Calculations on tetragonal ZrOS (space group P4/nmm, #129) (temperature: 300) with Boltzmann equation in the hybrid HSE06 yield a HSE06-BTE ⟨κl⟩ at 300 K of 17.20 W/m-K, a κL along the lowest-κ direction at 300 K (HSE06, BTE) of 11.30 W/m-K, a lattice thermal conductivity anisotropy ratio κ_max/κ_min at 300 K (BTE, HSE06) of 1.78, a mode-averaged relative phonon linewidth ⟨Γ/ω⟩ (HSE06 + BTE, 300 K) of 0.91 % and a wave-like tunneling fraction of κL at 300 K from the Boltzmann transport equation with HSE06 of 1.31 %.
With Boltzmann equation in the hybrid HSE06, we obtain for HfNF (space group P2_1/c, #14) (temperature: 300) a HSE06-BTE ⟨κl⟩ at 300 K of 4.70 W/m-K, a κL along the lowest-κ direction at 300 K (HSE06, BTE) of 2.55 W/m-K, a lattice thermal conductivity anisotropy ratio κ_max/κ_min at 300 K (BTE, HSE06) of 2.53, a mode-averaged relative phonon linewidth ⟨Γ/ω⟩ (HSE06 + BTE, 300 K) of 3.42 % and a wave-like tunneling fraction of κL at 300 K from the Boltzmann transport equation with HSE06 of 10.32 %.
Calculations on Ba4ZrO6 (space group R-3c, #167) (temperature: 300) with Boltzmann equation in the hybrid HSE06 yield a HSE06-BTE ⟨κl⟩ at 300 K of 1.79 W/m-K, a κL along the lowest-κ direction at 300 K (HSE06, BTE) of 1.49 W/m-K, a lattice thermal conductivity anisotropy ratio κ_max/κ_min at 300 K (BTE, HSE06) of 1.60, a mode-averaged relative phonon linewidth ⟨Γ/ω⟩ (HSE06 + BTE, 300 K) of 3.72 % and a wave-like tunneling fraction of κL at 300 K from the Boltzmann transport equation with HSE06 of 23.02 %.
With Boltzmann equation in the hybrid HSE06, we obtain for AlVO4 (space group P-1, #2) (temperature: 300) a HSE06-BTE ⟨κl⟩ at 300 K of 8.44 W/m-K, a κL along the lowest-κ direction at 300 K (HSE06, BTE) of 7.16 W/m-K, a lattice thermal conductivity anisotropy ratio κ_max/κ_min at 300 K (BTE, HSE06) of 1.35, a mode-averaged relative phonon linewidth ⟨Γ/ω⟩ (HSE06 + BTE, 300 K) of 1.26 % and a wave-like tunneling fraction of κL at 300 K from the Boltzmann transport equation with HSE06 of 7.73 %.
With Boltzmann equation in the hybrid HSE06, we obtain for KNbO2(SeO4)·H2O (space group P2_1/c, #14) (temperature: 300) a HSE06-BTE ⟨κl⟩ at 300 K of 1.12 W/m-K, a κL along the lowest-κ direction at 300 K (HSE06, BTE) of 0.93 W/m-K, a lattice thermal conductivity anisotropy ratio κ_max/κ_min at 300 K (BTE, HSE06) of 1.31, a mode-averaged relative phonon linewidth ⟨Γ/ω⟩ (HSE06 + BTE, 300 K) of 5.70 % and a wave-like tunneling fraction of κL at 300 K from the Boltzmann transport equation with HSE06 of 43.00 %.
Calculations on CuBe2GaS4 (space group I-4, #82) (temperature: 300) with Boltzmann equation in the hybrid HSE06 yield a HSE06-BTE ⟨κl⟩ at 300 K of 15.44 W/m-K, a κL along the lowest-κ direction at 300 K (HSE06, BTE) of 15.12 W/m-K, a lattice thermal conductivity anisotropy ratio κ_max/κ_min at 300 K (BTE, HSE06) of 1.03, a mode-averaged relative phonon linewidth ⟨Γ/ω⟩ (HSE06 + BTE, 300 K) of 0.93 % and a wave-like tunneling fraction of κL at 300 K from the Boltzmann transport equation with HSE06 of 0.61 %.
With Boltzmann equation in the hybrid HSE06, we obtain for beta-LaSc3(BO3)4 (space group R32) (temperature: 300) a HSE06-BTE ⟨κl⟩ at 300 K of 3.48 W/m-K, a κL along the lowest-κ direction at 300 K (HSE06, BTE) of 3.43 W/m-K, a lattice thermal conductivity anisotropy ratio κ_max/κ_min at 300 K (BTE, HSE06) of 1.05, a mode-averaged relative phonon linewidth ⟨Γ/ω⟩ (HSE06 + BTE, 300 K) of 2.07 % and a wave-like tunneling fraction of κL at 300 K from the Boltzmann transport equation with HSE06 of 16.77 %. In the lab, LaSc3(BO3)4 (monoclinic, C2/c) shows a thermal conductivity of 3.2 W/(m K) (single crystal, 300 K, undoped).
With Boltzmann equation in the hybrid HSE06+D3, we obtain for TmOI (space group P4/nmm, #129) (temperature: 300) a HSE06-BTE ⟨κl⟩ at 300 K of 6.53 W/m-K, a κL along the lowest-κ direction at 300 K (HSE06, BTE) of 0.90 W/m-K, a lattice thermal conductivity anisotropy ratio κ_max/κ_min at 300 K (BTE, HSE06) of 10.34, a mode-averaged relative phonon linewidth ⟨Γ/ω⟩ (HSE06 + BTE, 300 K) of 1.42 % and a wave-like tunneling fraction of κL at 300 K from the Boltzmann transport equation with HSE06 of 1.37 %.
Calculations on SrSi6N8 (space group Imm2, #44) (temperature: 300, grain: 1) with Boltzmann equation in the hybrid HSE06 yield a HSE06-BTE ⟨κl⟩ at 300 K of 13.83 W/m-K, a mode-averaged relative phonon linewidth ⟨Γ/ω⟩ (HSE06 + BTE, 300 K) of 0.89 %, a wave-like tunneling fraction of κL at 300 K from the Boltzmann transport equation with HSE06 of 2.63 % and a κl,avg (grain size 1 nm, 300 K, BTE/HSE06) of 1.67 W/m-K.
Calculations on MgGa2SnN4 (space group Pmn2_1, #31) (temperature: 300, grain: 20) with Boltzmann equation in the hybrid HSE06 yield a HSE06-BTE ⟨κl⟩ at 300 K of 62.21 W/m-K, a κL along the lowest-κ direction at 300 K (HSE06, BTE) of 59.73 W/m-K, a lattice thermal conductivity anisotropy ratio κ_max/κ_min at 300 K (BTE, HSE06) of 1.12, a mode-averaged relative phonon linewidth ⟨Γ/ω⟩ (HSE06 + BTE, 300 K) of 0.42 %, a wave-like tunneling fraction of κL at 300 K from the Boltzmann transport equation with HSE06 of 0.21 % and an isotropically averaged κph for 20 nm grains at 300 K at the HSE06 level of 6.64 W/m-K.
With Boltzmann equation in the hybrid HSE06, we obtain for crednerite CuMnO2 (temperature: 300) (remark: without scattering by spins) a HSE06-BTE ⟨κl⟩ at 300 K of 24.52 W/m-K, a κL along the lowest-κ direction at 300 K (HSE06, BTE) of 9.59 W/m-K and a lattice thermal conductivity anisotropy ratio κ_max/κ_min at 300 K (BTE, HSE06) of 3.39.
With Boltzmann equation in the hybrid HSE06, we obtain for Ag2ZnSiO4 (space group Pc, #7) (temperature: 300) a HSE06-BTE ⟨κl⟩ at 300 K of 0.98 W/m-K, a κL along the lowest-κ direction at 300 K (HSE06, BTE) of 0.88 W/m-K, a lattice thermal conductivity anisotropy ratio κ_max/κ_min at 300 K (BTE, HSE06) of 1.20, a mode-averaged relative phonon linewidth ⟨Γ/ω⟩ (HSE06 + BTE, 300 K) of 7.00 % and a wave-like tunneling fraction of κL at 300 K from the Boltzmann transport equation with HSE06 of 29.00 %.
With Boltzmann equation in the hybrid HSE06, we obtain for CdInAlS4 (space group I-4, #82) (temperature: 300) a HSE06-BTE ⟨κl⟩ at 300 K of 7.22 W/m-K, a κL along the lowest-κ direction at 300 K (HSE06, BTE) of 6.90 W/m-K, a lattice thermal conductivity anisotropy ratio κ_max/κ_min at 300 K (BTE, HSE06) of 1.14 and a mode-averaged relative phonon linewidth ⟨Γ/ω⟩ (HSE06 + BTE, 300 K) of 1.43 %.
Calculations on Ag2HgSnTe4 (space group I-4, #82) (temperature: 300) with Boltzmann equation in the hybrid HSE06 yield a HSE06-BTE ⟨κl⟩ at 300 K of 1.07 W/m-K, a κL along the lowest-κ direction at 300 K (HSE06, BTE) of 1.06 W/m-K, a lattice thermal conductivity anisotropy ratio κ_max/κ_min at 300 K (BTE, HSE06) of 1.05, a mode-averaged relative phonon linewidth ⟨Γ/ω⟩ (HSE06 + BTE, 300 K) of 6.12 % and a wave-like tunneling fraction of κL at 300 K from the Boltzmann transport equation with HSE06 of 7.17 %.
With Boltzmann equation in the hybrid HSE06, we obtain for Zn3V2O8 (space group Cmce, #64) (temperature: 300) a HSE06-BTE ⟨κl⟩ at 300 K of 2.41 W/m-K, a κL along the lowest-κ direction at 300 K (HSE06, BTE) of 2.07 W/m-K, a lattice thermal conductivity anisotropy ratio κ_max/κ_min at 300 K (BTE, HSE06) of 1.36, a mode-averaged relative phonon linewidth ⟨Γ/ω⟩ (HSE06 + BTE, 300 K) of 5.22 % and a wave-like tunneling fraction of κL at 300 K from the Boltzmann transport equation with HSE06 of 24.60 %.
With Boltzmann equation in the hybrid HSE06, we obtain for Ruddlesden-Popper Ba2ZrO4 (space group I4/mmm) (temperature: 300) a HSE06-BTE ⟨κl⟩ at 300 K of 3.23 W/m-K, a κL along the lowest-κ direction at 300 K (HSE06, BTE) of 2.65 W/m-K, a lattice thermal conductivity anisotropy ratio κ_max/κ_min at 300 K (BTE, HSE06) of 1.33, a mode-averaged relative phonon linewidth ⟨Γ/ω⟩ (HSE06 + BTE, 300 K) of 5.25 % and a wave-like tunneling fraction of κL at 300 K from the Boltzmann transport equation with HSE06 of 9.86 %.